Simulation summary

r²SCAN+rVV10 run on Sn3Bi2 (Immm) finished: ρλ figure of merit along the worst transport axis = 16.4 ×10⁻¹⁶ Ω m²
r²SCAN run on orthorhombic AuPdScY (Amm2) finished: ρλ figure of merit along the worst transport axis = 23.0 ×10⁻¹⁶ Ω m²
r²SCAN run on orthorhombic Zn5Au6Ag (Cmmm) finished: ρλ figure of merit along the worst transport axis = 10.7 ×10⁻¹⁶ Ω m²
r²SCAN run on monoclinic PdCaSi (P21/c) finished: ρλ figure of merit along the worst transport axis = 34.1 ×10⁻¹⁶ Ω m²
r²SCAN run on tetragonal SnInRh4Mg2 (P4/mmm) finished: ρλ figure of merit along the worst transport axis = 23.3 ×10⁻¹⁶ Ω m²
r²SCAN run on monoclinic Zn2Ag8Ca (C2/m) finished: ρλ figure of merit along the worst transport axis = 19.1 ×10⁻¹⁶ Ω m²
r²SCAN run on orthorhombic Al3Pd (Pnma) finished: ρλ figure of merit along the worst transport axis = 17.9 ×10⁻¹⁶ Ω m²
r²SCAN run on orthorhombic In5Mg6Sr3 (Immm) finished: ρλ figure of merit along the worst transport axis = 43.6 ×10⁻¹⁶ Ω m²
r²SCAN run on Ba2Ag3In4Al (P-4m2) finished: ρλ figure of merit along the worst transport axis = 34.2 ×10⁻¹⁶ Ω m²
r²SCAN run on tetragonal Nb3As2 (P4/m) finished: ρλ figure of merit along the worst transport axis = 25.6 ×10⁻¹⁶ Ω m²
r²SCAN run on trigonal Ag2LaSrGe2 (P-3m1) finished: ρλ figure of merit along the worst transport axis = 130 ×10⁻¹⁶ Ω m²
r²SCAN run on monoclinic PtIrSb4 (P21/c) finished: ρλ figure of merit along the worst transport axis = 22.5 ×10⁻¹⁶ Ω m²
r²SCAN run on PrPdHg (P-62m) finished: ρλ figure of merit along the worst transport axis = 24.0 ×10⁻¹⁶ Ω m²
r²SCAN run on tetragonal Ir2CrTa (P4/mmm) finished: ρλ figure of merit along the worst transport axis = 22.4 ×10⁻¹⁶ Ω m²
r²SCAN run on rhombohedral Nb3TiSc3N8 (R-3m) finished: ρλ figure of merit along the worst transport axis = 27.8 ×10⁻¹⁶ Ω m²
r²SCAN run on trigonal Ag5Ge2O6 (P-31m) finished: ρλ figure of merit along the worst transport axis = 131 ×10⁻¹⁶ Ω m²
r²SCAN run on tetragonal GaNi4Y2Si3 (P-4m2) finished: ρλ figure of merit along the worst transport axis = 21.5 ×10⁻¹⁶ Ω m²
r²SCAN run on Sc6RhAs2 (P-62m) finished: ρλ figure of merit along the worst transport axis = 71.0 ×10⁻¹⁶ Ω m², degree of spin polarization of the current = 38 %
r²SCAN run on orthorhombic AlSc3Ge2 (Immm) finished: ρλ figure of merit along the worst transport axis = 37.4 ×10⁻¹⁶ Ω m²
r²SCAN run on monoclinic TaSrBa2O6 (P21/c) finished: ρλ figure of merit along the worst transport axis = 155 ×10⁻¹⁶ Ω m², degree of spin polarization of the current = -100 %
r²SCAN run on monoclinic AgPd8V2 (C2/m) finished: ρλ figure of merit along the worst transport axis = 17.4 ×10⁻¹⁶ Ω m², degree of spin polarization of the current = -31 %
r²SCAN run on monoclinic Hf2Y2N3 (C2/m) finished: ρλ figure of merit along the worst transport axis = 43.4 ×10⁻¹⁶ Ω m²
r²SCAN run on hexagonal Zn12Au7Sr2 (P-6) finished: ρλ figure of merit along the worst transport axis = 24.3 ×10⁻¹⁶ Ω m²
r²SCAN run on tetragonal CuLa2Ca (P4/mmm) finished: ρλ figure of merit along the worst transport axis = 26.5 ×10⁻¹⁶ Ω m²